Simulation summary

[HSE06] Cd3Se2Te (#43), (010) face, d_slab = 19.8 Å: surface energy = 0.26 J/m2
[EAM (force field)] Co2AgAl4 (#160), (11-20) face, d_slab = 7.0 Å: surface energy = 1.25 J/m2
[r²SCAN] HfZrAs2S2 (#44), (100) face, d_slab = 5.3 Å: surface energy = 1.24 J/m2
[PBEsol] MgTi2Nb (P4/mmm), (110) surface, 4.7 Å film: surface energy = 1.71 J/m2
[MACE-MPA-0 (machine-learned potential)] KYTe2 (#166), (10-10) face, d_slab = 10.2 Å: surface energy = 0.78 J/m2
[r²SCAN] TaMo (C2/m), (100) surface, 15.9 Å film: surface energy = 3.11 J/m2
[PET-OMat-S (machine-learned potential)] Cs2MnF2Cl4 (#139), (100) face, d_slab = 10.3 Å: surface energy = 0.09 J/m2
[r2SCAN+D4+SOC] AuBi2Sb (#166), (10-10) face, d_slab = 7.4 Å (remark: doubtful: it includes the strain energy of another functional's geometry): surface energy = 0.46 J/m2
[PBEsol] Ca3InN3 (#176), (0001) face, d_slab = 12.5 Å: surface energy = 0.61 J/m2
[LDA] Pb3SnO6 (#148), (11-20) face, d_slab = 5.9 Å (remark: doubtful: it includes the strain energy of another functional's geometry): surface energy = 0.65 J/m2
[PBEsol] Sc2ZnN (#63), (001) face, d_slab = 4.4 Å: surface energy = 1.44 J/m2
[WC] Zr3Rh2AuAl3 (#189), (10-10) face, d_slab = 12.5 Å (remark: doubtful: it includes the strain energy of another functional's geometry): surface energy = 2.26 J/m2
[EAM (force field)] NiCu2 (#164), (10-10) face, d_slab = 10.8 Å: surface energy = 2.51 J/m2
[r²SCAN] VSn (#139), (110) face, d_slab = 9.0 Å: surface energy = 1.31 J/m2
[r²SCAN] Sc5Ru4Pt (#123), (101) face, d_slab = 12.5 Å: surface energy = 2.29 J/m2
[r2SCAN+SOC] Ba2Sr3Pd (#71), (100) face, d_slab = 4.4 Å (remark: doubtful: it includes the strain energy of another functional's geometry): surface energy = 0.48 J/m2